DFT results

When a Zn atom (bonded to 4 O; 3.06 Å from the defect) at an O vacancy holding one H (charge -1; as H on metal; the missing O was bonded to 1 In, 1 Ga and 1 Zn; nearest metals In at 2.0 Å, Zn at 2.0 Å, Ga at 2.0 Å, Ga at 3.0 Å and Zn at 3.7 Å) in amorphous InGaZnO4 of low density (4.75 g/cm³) is calculated with LAK on r²SCAN geometries (remark: such values missed their lab check; a learned potential made the glass; it may ionize in a larger cell; metals trap two of the electrons, and in HSE06 such forms are almost never as stable as charge +1), the electric quadrupole interaction constant C_Q(⁶⁷Zn) is 29.4 MHz.